Simulation summary

| formula | case | theory | remark | Bader charge of Ru (ground state) [e] | Bader charge of Ru (with the core hole, counting its charge) [e] |
|---|---|---|---|---|---|
| bare (0001)-oriented ruthenium surface | surface Ru atom (bonded to 9 Ru, and to Ta of the adsorbate; 0.1 Å above the adsorbate-free surface's top heavy atom) beside reacted Ta(NMe2)5 (split into C8H24N4Ta (on Ru) and C2H6N (on Ru)), at a coverage of 0.99/nm² | r2SCAN on r2SCAN+rVV10 geometries | other products may be lower | -0.36 | -0.61 |